Computed values

rev-vdW-DF2 predicts that the reaction Mo(NH)F3* → MoNF3* + H* on Mo/N-terminated β-Mo2N(001) (remark: this method missed its lab check) has an activation barrier from the adsorbed reactant of 1.09 eV. DFT-r2SCAN predicts that an In atom (with a share of the trapped electrons; neighbours O at 2.08, 2.11, 2.29 and 2.32 Å; nearest metal In at 2.84 Å; 2.73 Å from the defect) at interstitial H (charge -1; as a hydroxyl; nearest metals In at 2.6 Å, In at 2.6 Å, In at 2.7 Å, Ga at 2.8 Å and Ga at 2.9 Å) in amorphous In-Ga oxide (In:Ga = 3:1) (remark: such values missed their lab check, which had only other elements; a learned potential made the glass; it may ionize in a larger cell; metals trap two of the electrons, and in HSE06 such forms are almost never as stable as charge +1) has a quadrupole coupling C_Q of ¹¹⁵In of 282 MHz and a field-gradient asymmetry η of 0.70. r²SCAN on r²SCAN+rVV10 cells gives amorphous SiOₓ with x = 1.75 (remark: the glass is a bond-switching model) a calculated gap with tail states of 4.88 eV. ωB97M-V//r²SCAN+rVV10 gives H2O adsorbed on a full inhibitor layer of butanethiol (bound by BuSH + OH* → C4H9S* + H2O; 3.3 per nm²) on OH-terminated amorphous HfO2 (6.7 OH nm⁻²) (simulation cell cross-section 1.19 nm²) (remark: r2SCAN+rVV10 missed its lab check on layers' densities and losses; one patch of a glass that a learned potential made) a molecular adsorption energy (negative if bound) of -0.69 eV.